DFT results

1. calcium chromium oxide (CaCr₂O₄) (Pnma, #62): LDA+U, by the generalised Bloch theorem E(lowest collinear) − E(spin spiral) via the generalized Bloch theorem 2.6 meV per magnetic atom, spin-spiral period from the generalized Bloch theorem 10 Å
2. manganese scandium oxide (Mn₂Sc₂O₇) (Fd-3m, #227): LDA+U, by the generalised Bloch theorem E(lowest collinear) − E(spin spiral) via the generalized Bloch theorem 0.0 meV per magnetic atom
3. yttrium manganese nickel germanide (Y₂MnNi₂Ge₅) (Ibam, #72): LDA, by the generalised Bloch theorem E(lowest collinear) − E(spin spiral) via the generalized Bloch theorem 0.0 meV per magnetic atom
4. Mn₂IrPtAlSi (P2₁/m, #11): LDA, by the generalised Bloch theorem E(lowest collinear) − E(spin spiral) via the generalized Bloch theorem 0.0 meV per magnetic atom